DFT results

Compound  Space group  Case  Method  Remark  Result
blue gold (AuIn2)  -  ruthenium substitutional on indium (RuIn), 12.5% Ru-doped  HSE06 hybrid DFT  -  density of states within about 0.4 eV of the Fermi energy 0.402 states/eV per atom; spin polarization P close to the Fermi level -12.66 %; highest spin magnetic moment among all atomic sites 2.222 Bohr magnetons
BaSrAl4O8  P1  -  r2SCAN meta-GGA  -  Debye temperature from elastic wave velocities 466.0 K
Ca3Mg2Al7(1 0 0)  #12  d_slab = 13.8 Å  MS-B86bl  doubtful: it includes the strain energy of another functional's geometry  E_surf 0.8 J/m²
BaPt2GeBi(0 1 0)  #11  d_slab = 9.3 Å  rMS-RPBEl  -  density of states within about 0.2 eV of the Fermi energy 0.492 states/eV per atom
TaNiGe(0 0 1)  #62  d_slab = 7.1 Å  HSEsol  -  density of states within about 0.2 eV of the Fermi energy 0.508 states/eV per atom
Nb2V3Mo2(0001)  #166  d_slab = 12.5 Å  r2SCAN meta-GGA  -  work function φ 3.8 eV
Mn5FeCo6  Cmmm  -  PET-OMat-S (machine-learned potential)  -  incompressibility 145 GPa
4Hc-TaSe2  -  silicon substitutional on selenium (SiSe) (site 2 of 4), 3.12% Si-doped  HSE06 hybrid DFT  doubtful: the cells may differ in a second way, such as a distortion that only some of them made, so their differences needn't come from the stated change  density of states within about 0.4 eV of the Fermi energy 0.466 states/eV per atom